Simulation summary

HSE06 gives a (001)-oriented surface of InTaO4 [C2/m] (13.2 Å film) a mean distance to the nearest neighbour of 1.930 Å, a distance between the film's outermost nuclei of 13.36 Å and a shortest distance between two atoms of 1.706 Å.